Computed values

Compound  System  Theory  Remark  ⟨σ_ion v⟩ for Maxwellian electrons at kT_e = 2 eV [m³/s]  ⟨σ_ion v⟩ for Maxwellian electrons at kT_e = 3 eV [m³/s]  ⟨σ_ion v⟩ for Maxwellian electrons at kT_e = 5 eV [m³/s]  ⟨σ_ion v⟩ for Maxwellian electrons at kT_e = 10 eV [m³/s]
gaseous Sc(MeCp)3  name: tris(methylcyclopentadienyl)scandium  binary-encounter-Bethe (BEB) theory on Hartree-Fock orbitals with an ωB97M-V threshold  not checked against measurements; Hartree-Fock's electronic state may differ from DFT's  2.6e-15  1.4e-14  7.2e-14  3.2e-13
gaseous ZnH(OMe)  name: hydrido(methoxo)zinc  binary-encounter-Bethe (BEB) theory on Hartree-Fock orbitals with an ωB97M-V threshold  not checked against measurements  1.7e-16  1.4e-15  9.2e-15  4.9e-14
gaseous LuH  name: lutetium monohydride  binary-encounter-Bethe (BEB) theory on Hartree-Fock orbitals with an ωB97M-V threshold  not checked against measurements; Hartree-Fock's electronic state may differ from DFT's  1.5e-15  6.3e-15  2.3e-14  7.2e-14
gaseous GaCl(OH)  name: chloro(hydroxo)gallium  binary-encounter-Bethe (BEB) theory on Hartree-Fock orbitals with an ωB97M-V threshold  not checked against measurements  1.8e-16  1.5e-15  9.9e-15  5.2e-14
gaseous Os(OH)3  name: trihydroxoosmium  binary-encounter-Bethe (BEB) theory on Hartree-Fock orbitals with an ωB97M-V threshold  not checked against measurements; Hartree-Fock's electronic state may differ from DFT's  2.9e-16  2.1e-15  1.3e-14  6.7e-14
gaseous Ru(CO)3(thf)  name: tricarbonyl(tetrahydrofuran)ruthenium  binary-encounter-Bethe (BEB) theory on Hartree-Fock orbitals with an ωB97M-V threshold  not checked against measurements; Hartree-Fock's electronic state may differ from DFT's  9.6e-16  5.6e-15  3e-14  1.5e-13
gaseous TaO(OMe)3  name: trimethoxooxotantalum  binary-encounter-Bethe (BEB) theory on Hartree-Fock orbitals with an ωB97M-V threshold  not checked against measurements; Hartree-Fock's electronic state may differ from DFT's  1.8e-16  1.9e-15  1.6e-14  9.8e-14
gaseous GaCp  name: (cyclopentadienyl)gallium  binary-encounter-Bethe (BEB) theory on Hartree-Fock orbitals with an ωB97M-V threshold  not checked against measurements  8.5e-16  5.2e-15  2.6e-14  1.1e-13
gaseous Al(O2CH)2  name: bis(formato)aluminium  binary-encounter-Bethe (BEB) theory on Hartree-Fock orbitals with an ωB97M-V threshold  not checked against measurements  4.8e-16  2.6e-15  1.3e-14  6.6e-14
gaseous TiF3(OH)  name: trifluoro(hydroxo)titanium  binary-encounter-Bethe (BEB) theory on Hartree-Fock orbitals with an ωB97M-V threshold  not checked against measurements; Hartree-Fock's electronic state may differ from DFT's  1.7e-17  2.7e-16  3.3e-15  2.7e-14
gaseous B(CH2tBu)Cl2  name: dichloro(neopentyl)borane  binary-encounter-Bethe (BEB) theory on Hartree-Fock orbitals with an ωB97M-V threshold  not checked against measurements  2.4e-16  2.6e-15  2.1e-14  1.3e-13
gaseous Se(iPr)2  name: diisopropylselenium  binary-encounter-Bethe (BEB) theory on Hartree-Fock orbitals with an ωB97M-V threshold  not checked against measurements  8.7e-16  5.4e-15  3.1e-14  1.5e-13
gaseous N(OH)  name: hydroxonitrogen  binary-encounter-Bethe (BEB) theory on Hartree-Fock orbitals with an ωB97M-V threshold  not checked against measurements  3.5e-17  3.3e-16  2.6e-15  1.7e-14
gaseous Ir(chd)  name: (1,3-cyclohexadiene)iridium  binary-encounter-Bethe (BEB) theory on Hartree-Fock orbitals with an ωB97M-V threshold  not checked against measurements; Hartree-Fock's electronic state may differ from DFT's  1.7e-15  8.1e-15  3.8e-14  1.6e-13
gaseous AsH2(NCO)  name: (isocyanato)arsine  binary-encounter-Bethe (BEB) theory on Hartree-Fock orbitals with an ωB97M-V threshold  not checked against measurements  1.7e-16  1.5e-15  9.9e-15  5.3e-14
gaseous MoHF2  name: difluorohydridomolybdenum  binary-encounter-Bethe (BEB) theory on Hartree-Fock orbitals with an ωB97M-V threshold  not checked against measurements; Hartree-Fock's electronic state may differ from DFT's  1.2e-16  9.5e-16  6.5e-15  3.7e-14